Calculated properties

| compound | space group | case | method | result |
|---|---|---|---|---|
| Y2VO4(AsO4) | I-4m2 | - | Boltzmann equation in r2SCAN | fraction of the phonon thermal conductivity carried by interband tunneling at 300 K (r2SCAN BTE) 4.23 %; max/min LTC anisotropy at 300 K (DFT-r2SCAN + BTE) 1.40; κ_lat along the lowest-conductivity axis (T = 300 K, BTE, r²SCAN) 8.47 W/(m K); r2SCAN Boltzmann-equation mean phonon linewidth relative to frequency at 300 K 1.63 %; r2SCAN direction-averaged lattice thermal conductivity κL at 300 K 9.6 W/(m K) |
| BiCoTh | F4̄3m, cubic | temperature: 300 | DFT (r2SCAN) | κL along the highest-κ direction at 300 K (r2SCAN, BTE) 11.92 W/(m K); r2SCAN-BTE orientationally averaged lattice thermal conductivity at 300 K in the isotopically pure limit 11.92 W/(m K); four-phonon contribution to the total scattering rate of heat-carrying phonons at 300 K (BTE, r2SCAN) 13.0 %; κ-weighted median phonon MFP (r2SCAN, BTE, 300 K) 26.7 nm; a-axis lattice thermal conductivity at 300 K (r2SCAN, phonon BTE) 11.92 W/(m K); b-axis lattice thermal conductivity at 300 K from the Boltzmann transport equation with r2SCAN 11.92 W/(m K) |
| V₄Ca₄Na₄KO₁₆F | I4̄, tetragonal | - | r2SCAN, quasi-harmonic to first order | r2SCAN-calculated average linear thermal expansivity at T = 300 K 16.5 10⁻⁶/K; linear thermal expansivity α averaged from 300 K to 1000 K using the r2SCAN meta-GGA 17.9 10⁻⁶/K; thermodynamic Gruneisen parameter γth at T = 300 K from the r2SCAN meta-GGA 1.25; (∂P/∂T)_V at 300 K (r2SCAN) 2.98 MPa/K |
| SrI2·6H2O | P321 | gap: G0W0 | the Bethe-Salpeter equation (on r2SCAN's bands, from G0W0's gap) | calculated energy of the lowest optically active exciton (with Eg from G0W0) 5.39 eV |